Calculated properties

formula  space group  case  method  remark  result  measured
NaSrTiReO6  P4mm  -  DFT-r2SCAN  -  formation enthalpy -2.62 eV per atom  -
ordered Ge0.75Si0.25O2  P2_1/c  (010) surface plane  DFT-r2SCAN  -  surface formation energy 1.20 J m⁻²  -
ErHg2Cd  Fm-3m  -  DFT (LDA)  -  average volume per atom 20.8 Å3/atom  -
SeO2  P4_2/mbc  -  DD-RSH-CAM with spin-orbit coupling  -  calculated E_g^dir − E_g (DD-RSH-CAM) 0.25 eV  -
WMoTe2Se2  P-6m2  carriers: holes  PBEsol, with HSE06's band energies  -  full-matrix-element hole mobility along the axis where it is largest 210 cm2/V·s; μ_h (basal plane) 210 cm2/V·s; mobility of holes in the c direction for tetragonal, trigonal or hexagonal symmetry 35 cm2/V·s; p-type weighted mobility μ_p(m_d*/m_0)^(3/2) 200 cm2/V·s; hole momentum relaxation time 100 fs; absolute value of the Seebeck coefficient S at p = 10¹⁸ cm⁻³ (p-type, same model) 460 μV/K  -
chalcopyrite CuGaTe2  I-42d  temperature: 300, carriers: holes, doping: 19  DFT-r2SCAN  -  relative contribution of polar optical phonons to hole scattering in the pure crystal at room temperature 86 %; hole POP scattering rate at room temperature (undoped crystal) 14.2 per ps; hole deformation potential Ξ_h 2.5 eV; ion-clamped dielectric constant passed to AMSET 11.5  -
Sr11GaBi6Sb3  Iba2  temperature: 300  r²SCAN+rVV10  -  Γ_4ph/Γ_total of heat-carrying phonons at room temperature (r2SCAN, BTE) 7.0 %; phonon mean-free-path at a normalised accumulated thermal conductivity of 0.5 at room temperature (Peierls–Boltzmann equation, r²SCAN) 25.8 nm  -
LiTcO2  R-3m  -  SCAN  -  mass density 6.57 g/cm³; N(E_F) 0.22 per eV per atom  -
Li2Ca2N  R-3m  -  r²SCAN+rVV10  -  mass density 1.50 g/cm³; energy relative to the most stable decomposition products 35 meV atom⁻¹; E_coh 3.02 eV per atom; N(E_F) 0.37 per eV per atom  -
K3SbTe3  P213  -  r²SCAN+rVV10  -  mass density 3.78 g/cm³; energy relative to the most stable decomposition products -56 meV atom⁻¹; E_coh 2.80 eV per atom  -
WO3  P2_1/c  (110) surface plane  DFT-r2SCAN  perhaps lowered by a distortion  surface formation energy 0.60 J m⁻²  -
AlSb  F-43m  carriers: electrons  PBEsol, with HSE06's band energies  -  valley factor for conduction electrons 7.4  -
Rb3Y2ScSe6  C2/m  -  r²SCAN with the gap of HSE06, with independent particles  -  thin-film extinction coefficient (k) at λ = 193 nm 1.30; optical constant n of the film at a wavelength of 193 nm 2.23  -
TiTe3  P2_1/m  -  vdW-DF3-opt2  -  formation enthalpy -0.51 eV per atom  -
ZrB2  Cmmm  -  DFT-r2SCAN  -  formation enthalpy -1.03 eV per atom  ZrB2 (P6/mmm): formation enthalpy -73.8 kcal/mol (298 K)
Sc4AlB4N3  R-3m  -  DFT-PBEsol  -  modulus of elasticity in shear 133 GPa; elastic modulus (E) 324 GPa  -